DFT results

Within HSE06 ΔSCF on r2SCAN+rVV10 geometries, an N atom (in C11H25HfN3; bonded to H, 2 C and Hf; donating an H bond to O; N-C 1.47 to 1.48 Å, N-Hf 2.39 Å) of reacted HfCp(NMe2)3 (turned into C11H25HfN3 (with H2 from the slab, on O)) on α-SiO₂(0001) (quartz) with 9.7 geminal Si–OH groups per nm² (areal coverage of 0.70 per square nanometer) (remark: not checked against measurements; other products may be lower) is found to have a core-level N 1s binding-energy shift (relative to N bonded to 2 C and Hf in gaseous HfCp(NMe2)3) of 3.29 eV.